With r²SCAN+rVV10, we obtain for one CO molecule in SiO₂ (amorphous, densified) (at one cell's bottleneck, in a ring of 7 Si and 7 O atoms, centred 1.92 Å from the nearest atom of the undisturbed glass, closest contact O to O 2.35 Å, at the transition state) (remark: the glass is a bond-switching model) a net charge of the molecule from Bader analysis of -0.04 e, a bond distance within the molecule of 1.137 Å, a displacement of the most displaced atom of the amorphous host of 0.49 Å and an E_strain (glass) of 1.08 eV.